Simulation summary

According to r²SCAN+rVV10, the 193Ir Mössbauer spectrum of monoclinic IrAgBr6 [#12] has an isomer shift against Ir metal (Ir) of -1.47 mm/s. According to r2SCAN meta-GGA, tetragonal CuPt14W [#123] has an electrons per atom (filled shells, W 5d) of 4.7, a band centre from the Fermi level (filled shells, W 5d) of -4.00 eV, an electrons per atom (filled shells, Pt 5d) of 8.9, a band centre from the Fermi level (filled shells, Pt 5d) of -3.52 eV, an electrons per atom (filled shells, Cu 3d) of 9.7 and a band centre from the Fermi level (filled shells, Cu 3d) of -2.20 eV. According to r²SCAN+rVV10, monoclinic SbF5 (antimony pentafluoride) [#15] has a shear modulus of 11.8 GPa, a Young's modulus of 29.9 GPa, a Poisson ratio of 0.27, a density of 4.35 g/cm³, a hydrostatic bulk modulus of 19.0 GPa and a universal anisotropy index of 5.0. According to r2SCAN meta-GGA, hexagonal AuCuSr2As2 [#187] has a permittivity at 633 nm (ε1) of 19 and a permittivity at 633 nm (ε2) of 6.0. According to r2SCAN meta-GGA, tetragonal SnRh2Ca5 [#140] has a nearest neighbours (Rh–Rh) of 2.62 Å, a nearest neighbours (Ca–Rh) of 2.94 Å and a nearest neighbours (Ca–Sn) of 3.34 Å. According to r2SCAN meta-GGA, cubic RuNiMnSi [#216] has an interband ε2 (3 eV) of 14 and an interband ε2 (5 eV) of 10. At the HSE06 hybrid DFT level, trigonal RhSi2O13P3 [#150] shows a theoretical band gap of 4.38 eV. According to r2SCAN meta-GGA, monoclinic Zn2Au8Sc [#12] has a reflectance (450 nm) of 61 %, a reflectance (550 nm) of 66 %, a reflectance (633 nm) of 70 % and a reflectance (650 nm) of 70 %. According to r2SCAN meta-GGA, monoclinic Sc6Sb3As2Se [#12] has an elastic constant (C44) of 71.5 GPa, an elastic constant (C55) of 43.1 GPa, an elastic constant (C66) of 42.1 GPa, an elastic constant (C15) of 12.7 GPa, an elastic constant (C25) of -9.0 GPa and an elastic constant (C35) of -7.8 GPa. At the r²SCAN+rVV10 level, monoclinic Ag2Y2Te3S [#8] shows a mean Bader basin volume (Ag) of 22.3 Å³, a mean Bader basin volume (Y) of 15.7 Å³, a mean Bader basin volume (Te) of 37.6 Å³ and a mean Bader basin volume (S) of 28.8 Å³. At the r²SCAN+rVV10 level, monoclinic SnBi2S4 [#12] shows an electrons per atom (filled shells, Bi 6s) of 2.0, a band centre from the valence band top (filled shells, Bi 6s) of -10.74 eV, an electrons per atom (filled shells, Bi 6p) of 2.2, an electrons per atom (filled shells, Sn 5s) of 1.9, a band centre from the valence band top (filled shells, Sn 5s) of -5.72 eV and an electrons per atom (filled shells, Sn 5p) of 1.6. At the r²SCAN+U level, NiAu2GeO4 [P2/m] shows a bulk over shear modulus of 2.91, a longitudinal sound speed of 4.98 km/s, a transverse sound speed of 2.42 km/s, a mean sound speed of 2.72 km/s, a Debye temperature of 354 K and a minimum lattice thermal conductivity of 1.0 W/(m K). According to HSE06 hybrid DFT, monoclinic TbPr2K3Se6 [#12] (remark: 4f levels left out) has a theoretical least direct gap of 3.08 eV. According to r2SCAN meta-GGA, tetragonal Zn2Ir4HfMg [#123] has a states at Fermi level with spin-orbit coupling of 0.33 per eV per atom and a cohesive energy with spin-orbit coupling of 5.06 eV/atom. At the r2SCAN meta-GGA level, orthorhombic RhBi3O7 [#20] shows an electrons per atom (filled shells, O 2p) of 4.9 and a band centre from the Fermi level (filled shells, O 2p) of -3.72 eV. According to r2SCAN meta-GGA, tetragonal Zn2La5Sb [#140] has a states at Fermi level with spin-orbit coupling of 0.78 per eV per atom. According to HSE06 hybrid DFT, monoclinic FeClF6 [#4] has a theoretical band gap of 5.05 eV. According to HSE06 hybrid DFT, tetragonal BiAg2NaO4 [#129] has a theoretical band gap with spin-orbit coupling of 0.00 eV. At the r2SCAN meta-GGA level, rhombohedral GaAg3Y4 [#166] shows a mean Bader charge (Y) of 1.58 e, a mean Bader charge (Ag) of -1.54 e and a mean Bader charge (Ga) of -1.70 e. According to r2SCAN meta-GGA, hexagonal MnZr2Hf6 [#189] has an electrons per atom (filled shells, Hf 5d) of 3.0, a band centre from the Fermi level (filled shells, Hf 5d) of -1.66 eV, an electrons per atom (filled shells, Zr 4d) of 3.2, a band centre from the Fermi level (filled shells, Zr 4d) of -1.57 eV, an electrons per atom (filled shells, Mn 3d) of 5.5 and a band centre from the Fermi level (filled shells, Mn 3d) of -2.89 eV. According to r2SCAN meta-GGA, rhombohedral CuNi2Ge4 [#166] has an interband ε2 (0.5 eV) of 81, an interband ε2 (0.75 eV) of 37, an interband ε2 (1 eV) of 27, an interband ε2 (1.25 eV) of 31, an interband ε2 (1.5 eV) of 28 and an interband ε2 (2 eV) of 19. According to r²SCAN+rVV10 shifted to the HSE06 gap, rhombohedral LiK3Cs4Br8 [#166] has a refractive index at long wavelengths of 1.65, an electronic permittivity of 2.71, a refractive index at 589 nm of 1.67, a birefringence at long wavelengths of 0.008, a birefringence at 589 nm of 0.009 and a Abbe number of 37. At the r²SCAN+rVV10 level, tetragonal Ga2TeS2 [#109] shows an electrons per atom (filled shells, Ga 4s) of 1.0, a band centre from the valence band top (filled shells, Ga 4s) of -7.04 eV, an electrons per atom (filled shells, Ga 4p) of 1.7, an electrons per atom (filled shells, Te 5s) of 1.7, a band centre from the valence band top (filled shells, Te 5s) of -10.02 eV and an electrons per atom (filled shells, Te 5p) of 4.3. According to r2SCAN meta-GGA, monoclinic NiMo [#11] has a formation energy of 0.01 eV/atom.